First-principles data

r2SCAN+rVV10 gives tetragonal P4mm BaTiO3 (001) grown on a SrO-terminated SrRuO3(001) bottom electrode and capped with an Au(001) top electrode, in short circuit (17 cation planes thick, ending in TiO2, cubic perovskite SrRuO3 and fcc Au strained to fit the film, abrupt single-domain model) (remark: not checked against measurements) a lower principal strain of the bottom electrode to fit the film (positive if tensile) of 1.2 %, a higher principal strain of the bottom electrode to fit the film (positive if tensile) of 1.2 %, a lower principal strain of the top electrode to fit the film (positive if tensile) of -3.6 % and a higher principal strain of the top electrode to fit the film (positive if tensile) of -3.6 %.